Computed values

- BCaN3Sr2 [P4/mmm, tetragonal]: r2SCAN+SOC 900 K intrinsic carrier concentration 4.2e+16 cm^-3
- B2Ta3 [P4/mbm, tetragonal]: r2SCAN+SOC (remark: The undoped crystal's own electrons and holes change the coefficient by 10 μV/K or more up to 10²¹ per cm³ at 300 K, up to 10²¹ at 600 K and up to 10²¹ at 900 K, and the second set's often at heavier doping and lower temperature too. Those values hang on the overlap, and on giving electrons and holes the same relaxation time. r2SCAN can close a real gap) 300 K intrinsic carrier concentration 7e+21 cm^-3, 600 K intrinsic carrier concentration 7e+21 cm^-3, 900 K intrinsic carrier concentration 7e+21 cm^-3
- CsSnSe3 [P-1]: r2SCAN+SOC (remark: The undoped crystal's own electrons and holes change the coefficient by 10 μV/K or more up to 10¹⁸ per cm³ at 900 K, and the second set's often at heavier doping and lower temperature too. Those values hang on the gap, and on giving electrons and holes the same relaxation time. r2SCAN usually makes a gap too narrow. HSE06 gives these bands a gap of 1.89 eV) 900 K intrinsic carrier concentration 5.1e+16 cm^-3
- 2H-molybdenum diselenide: r2SCAN+SOC (remark: The undoped crystal's own electrons and holes change the coefficient by 10 μV/K or more up to 10¹⁸ per cm³ at 900 K, and the second set's often at heavier doping and lower temperature too. Those values hang on the gap, and on giving electrons and holes the same relaxation time. r2SCAN usually makes a gap too narrow. HSE06 gives these bands a gap of 1.37 eV) 600 K intrinsic carrier concentration 8.5e+15 cm^-3, 900 K intrinsic carrier concentration 4.3e+17 cm^-3